## near-interface V_O–N defect in the a-SiO2/β-Ga2O3(-201) stack, interface 1, 1.0 Å deep in β-Ga2O3
TASK results
remark: one site in one model; a metastable level in HSE06; the same calculation in HSE06 missed its lab check
(0/-1) CTL referenced to the VBM of β-Ga2O3: 0.94 eV